Calculated properties

- WOCl$_{4}$ + N$_{2}$H$_{4}$ → W(NH$_{2}$NH)(OH)Cl$_{4}$ (addition, gas phase): ωB97X-D3(BJ) distance in the product between the formerly bonded H and N atoms 4.15 Å, BO_Mayer(H–N) of the broken bond in the product 0.00, length of the newly formed W–N bond in the product 2.01 Å, MBO of the newly formed W–N bond in the product 1.57, length of the newly formed H–O bond in the product 0.97 Å, MBO of the newly formed H–O bond in the product 0.92
- gaseous GeCl2(NSi2H6), name: dichloro(disilylamido)germanium: ωB97M-V//ωB97X-D3(BJ) (remark: not checked against measurements) adiabatic IP 7.54 eV
- amorphous In-Ga-Zn-O (In:Ga:Zn = 5:1:3), In atom (bonded to 5 O at 2.05 to 2.28 Å), pristine structure from quench run 3: r2SCAN with semicore states (remark: such values missed their lab check, which had only other elements; a learned potential made the glass) ¹¹⁵In nuclear quadrupole coupling constant (C_Q) -100 MHz
- gas-phase reaction Al(OEt)3 + NH3 → Al(NH2)(OEt)2 + EtOH: CCSD(T)//PBE0-D3(BJ) (remark: not checked against measurements) enthalpy change of the reaction at 298 K 45.5 kJ/mol
- Si–O bond-breaking reaction in the etching of SiO$_{2}$ by aqueous OH⁻ with N(CH$_{3}$)$_{4}$⁺, modeled by the Si(OH)$_{2}$F-OSi(OH)$_{3}$ cluster, associative mechanism, 3 additional explicit waters, preformed etchant complex at 1 mol/L: B3LYP-D4/C-PCM (remark: this method missed its lab check) increase in Gibbs energy at 25 °C across the pair of points setting the barrier in ωB97M-V 56.0 kJ/mol
- 1,3-CHD_ads → cyclo[CH$_{2}$CHCHCHCHCH]_ads + H_ads on the (0001) facet of Co, chd: 1,3-cyclohexadiene: RPBE//rev-vdW-DF2 energy barrier for the surface reaction from the adsorbed initial state 0.25 eV, E$_{a}$,app (from the gas-phase reactant) 0.27 eV
- one Ga atom filling a single Sc vacancy 2.6 Å beneath the Al/Sc-terminated (111) facet of Al$_{3}$Sc: rev-vdW-DF2 (remark: this method missed its lab check on pure metals) ΔE for host + GaH$_{3}$(g) → host with Ga in place of one Sc + 3/2 H$_{2}$(g) + Sc(s) 0.76 eV, seg. energy (ref. like site at depth 4.9 Å, negative favors this site) -0.51 eV
- CoSi$_{2}$ (cobalt disilicide) (Fm$\bar{3}$m), oxygen atoms inserted at random interstitial positions, 12.1 defects per 100 lattice sites, static lattice, directionally averaged: PBEsol + Kubo-Greenwood (remark: not checked against measurements) ρ$_{0}$ 187 μΩ cm, residual resistivity per unit defect concentration 15 μΩ cm per % of sites
- amorphous HfO$_{2}$ surface bearing 6.7 OH groups per nm², reaction [C2H3O2]* + HfCp2Me2 → Me* + [C2H3O2]Hf(C5H5)2Me* (HfCp2Me2 = bis(cyclopentadienyl)dimethylhafnium) at a full inhibitor layer of acetic acid (bound by AcOH + OH* → C2H3O2* + H2O; 6.7 per nm²), 10 Pa gas pressure, 1.19 nm² cell: transition-state theory on rev-vdW-DF2//r2SCAN+rVV10 (remark: not checked against measurements; from a constrained structure, not a true saddle; one patch of a glass that a learned potential made; with estimated vibrations) activation energy of the reaction from the adsorbed state, from the local Arrhenius slope at 250 °C 1.85 eV, log10 of the surface reaction rate constant relative to the adsorbed state, k in s⁻¹, T = 250 °C -6.5, log10 of the reverse rate constant in s⁻¹ at 250 °C 11.6, log₁₀ of the forward reaction rate per surface site (s⁻¹) at 250 °C, back reaction ignored -14.5
- an isolated pair of neutral Ca and Ru atoms, lowest electronic state found, relative to the separate atoms: scalar-relativistic r2SCAN (remark: not checked against measurements) interaction energy at a separation of 2 Å -1.405 eV
- amorphous InGaZnO$_{4}$ cooled from the melt at 3 K/ps, In atom (bonded to 5 O at 2.06 to 2.26 Å), pristine structure from quench run 2: HSE06 on r2SCAN geometries (remark: such values missed their lab check, which had only other elements; a learned potential made the glass) ¹¹⁵In nuclear quadrupole coupling constant (C_Q) -231 MHz
- Ru (elemental ruthenium) (P6$_{3}$/mmc), H adatom on the (0001) surface, type-B close-packed step (triangular microfacet) of the unreconstructed (01$\bar{1}$9) vicinal face, alternating A and B steps at a mean spacing of 10.5 Å, H coverage of one per 8.1 Å of step: r2SCAN+rVV10 on rescaled PBEsol geometries (remark: not checked against measurements; the binding is too near zero to tell its sign) step-edge binding energy E$_{b}$ (most favourable terrace site to most favourable step site, positive for attraction to the step) 0.04 eV, ΔE$_{step}$ per unit step length (H, terrace → step) -5 meV/Å, log10 of the step-to-terrace site occupancy ratio (most stable site of each, dilute Boltzmann estimate at 25 °C) 0.6, log10 of the step-to-terrace site occupancy ratio (most stable site of each, dilute Boltzmann estimate at 200 °C) 0.4, log10 of the step-to-terrace site occupancy ratio (most stable site of each, dilute Boltzmann estimate at 400 °C) 0.3
- the reaction CH3C* → CH3* + C* on Si-terminated IrSi(011) (axes b < a < c): r2SCAN+rVV10//rev-vdW-DF2 (remark: not checked against measurements) ΔE of reaction with adsorbates at infinite separation 0.23 eV
- bare W(110) slab, (cyclopentadienyl)trimethoxohafnium adsorbed on a full inhibitor layer of bis(dimethylamino)dimethylsilane (bound by SiMe2(NMe2)2 → SiC4H12N* + C2H6N*; 1.3 per nm²), cell footprint 1.48 nm²: r2SCAN+rVV10 (remark: not checked against measurements) molecular adsorption energy (negative if bound) -0.66 eV
- antipolar Pbca Hf$_{0.5}$Zr$_{0.5}$O$_{2}$ (001) slab in vacuum (6 cation layers), (hkl) in the 10.0 × 5.2 × 5.1 Å cell setting, Hf/Zr ordered in alternate planes, in-plane ε$_{xx}$ = ε$_{yy}$ = +1.5%, no adsorbates: one-shot HSE06 on r2SCAN+rVV10 orbitals and geometries (remark: not checked against measurements) surface formation energy (mean of both faces, relative to the equally strained crystal) 1.6 J/m^2, relative energy (unstrained monoclinic P21/c bulk taken as zero) 539.1 meV per cation, energy of the bulk counterpart under the same strain above the strain-free bulk P21/c phase 80.2 meV per cation
- wurtzite gallium mononitride (P6$_{3}$mc), $\mathrm{As_{N}}$ defect, charge +1, spin 1/2, about C1 symmetry, nucleus: Ga with 3 N at 1.90 to 1.91 Å and 1 As at 2.36 Å, 2.36 Å from the atom with the most spin: DD-PBE0 on HSE06 geometries ⁶⁹Ga nuclear quadrupole coupling eQV_zz/h 47.3 MHz, local spin population from Voronoi analysis 0.070 electrons